Simulation summary

## B3 beryllium telluride (110) on tetragonal silver gallium selenide (101)
r2SCAN+rVV10 with HSE06 band edges results
valence band offset (BeTe relative to AgGaSe2): 0.205 eV
conduction band offset (BeTe relative to AgGaSe2): 1.20 eV

## cubic ruthenium diselenide (100) on cubic calcium selenide (100)
r2SCAN+rVV10 with HSE06 band edges results
valence band offset (RuSe2 relative to CaSe): 0.260 eV
conduction band offset (RuSe2 relative to CaSe): -1.36 eV